Calculated properties

pristine rhodium (111) substrate, surface Rh atom (bonded to 9 Rh, and to Cl of the adsorbate; 0.1 Å above the adsorbate-free surface's top heavy atom; one of 6 alike) beside reacted Cl2 (split into 2 × Cl (on Rh)), surface coverage 1.01 nm⁻² / r²SCAN on r²SCAN+rVV10 geometries (remark: other products may be lower) / Bader effective charge of rhodium in the ground state 0.06 e / QTAIM charge of Rh in the presence of the core hole, including the hole's charge -0.06 e / CLS_max − CLS_min for Rh 3d5/2 over like atoms (initial state) 0.11 eV